We ran DFT (PBEsol) on a (112̄0) slab of NaSbTe₂ (space group P3m1) (film thickness 15.6 Å) (remark: doubtful: the cells may differ in a second way, such as a distortion that only some of them made, so their differences needn't come from the stated change) and found that its CBM depth below vacuum is 4.2 eV.

When a (110) slab of MoTa₂W₂ (space group I4mm) (film thickness 6.8 Å) is calculated with DFT (PBE), the surface formation energy is 3.0 J m⁻².

We ran MACE-MPA-0 (machine-learned potential) on a substitutional germanium impurity at the nitrogen site (site 2 of 4) in Al₄N₆ScY (space group Cm) (1 in every 18 substituted) and found that its substitution energy E_sub is 6.1 eV.

When Ca₂CdF₈Mg (space group Pmm2) is calculated with PET-MAD-S 1.6+D3(BJ) (machine-learned potential), the frequency of the highest optical mode at Γ in the computed cell is 435.3 cm-1.

When Hf₃Zr (space group Pmm2) is calculated with DFT (PBE) (remark: doubtful: it includes the strain energy of another functional's geometry), the formation energy per atom is 0.0 eV per atom.

When a neutral Se-on-W antisite (next to 6 Se) in WMoSe2Te2 (space group P3m1) (48-atom cell, from the pure elements) is calculated with rVV10, the formation enthalpy is 3.6 eV.

When the (001) surface of ZrTi4N5 (space group I4/m) (6.5 Å film) is calculated with DFT (PBEsol), the mean density of states in a window of roughly ±0.2 eV centred on EF is 0.456 states/eV per atom.

When a neutral vacant oxygen site (next to 2 Ge and 1 Si) in GeO₄Si (space group Cmmm) (supercell size: 48 atoms) is calculated with HSE06@PBE, the theoretical largest gap near EF is 3.953 eV and the theoretical occupied-unoccupied gap is 3.953 eV.

When a substitutional lead impurity at the antimony site in hexagonal Ge₂Sb₂Te₅ (1 in every 8 substituted) is calculated with PET-OMat-S (machine-learned potential) (remark: doubtful: it includes the strain energy of another functional's geometry), the substitution energy E_sub is -0.5 eV.

We ran r2SCAN meta-GGA on a neutral vacant silicon site in β-N₄Si₃ (supercell size: 42 atoms) and found that its total spin magnetic moment of the cell is 4 Bohr magnetons and its maximum spin magnetic moment on a single atom is 0.679 Bohr magnetons.

When the (001) surface of LiNiO2 (space group I41/amd) (4.2 Å film) is calculated with DFT (PBE), the surface formation energy is 1.1 J m⁻².

When LaTe (Fm-3m) is measured, the band gap is 0 eV (NaCl type, a metal, no gap). We ran DFT (PBE) on rock salt LaTe (space group Fm3̄m) and found that its theoretical VBM–CBM gap is 0.0 eV.

We ran vdW-DF-cx on Al₉Nb₂Ta (space group Immm) and found that its mean density of states in a window of roughly ±0.4 eV centred on EF is 0.177 states/eV per atom.

We ran HSE06@PBE on an ultrathin sheet of Ge₂P₃Si (space group Cm) (N = 2 layers) and found that its theoretical VBM–CBM gap is 1.4 eV.

We ran DFT-LDA on a neutral vacant magnesium site (site 1 of 3) in Mg₇O₈Zn (space group Cmmm) (relative to the pure elements, supercell of 32 atoms) and found that its formation enthalpy is 8.5 eV.

We ran PBE+D3(BJ) on AlInO₃ (space group P6₃/mmc) and found that its theoretical largest gap near EF is 2.380 eV and its theoretical occupied-unoccupied gap is 2.380 eV.

We ran DFT (PBEsol) on a substitutional manganese impurity at the iron site (next to 8 Fe) in Co₇Fe₉ (space group Pm3̄m) (11.1% Mn substitution) and found that its mean density of states in a window of roughly ±0.4 eV centred on EF is 0.803 states/eV per atom, its spin polarization P close to the Fermi level is -22.66 %, its total spin magnetic moment of the cell is 35.7 Bohr magnetons and its maximum spin magnetic moment on a single atom is 2.700 Bohr magnetons.

When a substitutional gallium impurity at the aluminum site in AlC₂W₃ (space group P6₃/mmc) (16.7% Ga substitution) is calculated with DFT (PBE), the mean density of states in a window of roughly ±0.4 eV centred on EF is 0.596 states/eV per atom.

We ran DFT (PBE) on ZrSiN2O (space group Cc) and found that its formation energy per atom is -1.8 eV per atom.

We ran SevenNet-0 (machine-learned potential) on BaSrTiNbO6 (space group Pmmm) and found that its V/N is 13 Å3/atom.

We ran r2SCAN meta-GGA on an ultrathin sheet of BrC₂IY₂ (remark: doubtful) and found that its electron work function is 4.3 eV.

When Ge₃N₈Si₃ (space group Cc) is calculated with SevenNet-0 (machine-learned potential), the isotropic shear modulus μ (Hill approximation) is 98.45 GPa and the Hill-averaged Young's modulus is 250.2 GPa.

We ran MACE-MPA-0+D3(BJ) (machine-learned potential) on Ga₄S₂SeTe (space group Cm) and found that its isotropic shear modulus μ (Hill approximation) is 19.79 GPa, its Hill-averaged Young's modulus is 49.37 GPa and its νH is 0.247.

When Pd2Au3Sb2Si3 (space group P2/m) is calculated with DFT (PBEsol), the mean separation ⟨d⟩ between antimony and its 10 closest neighbors is 2.988 Å.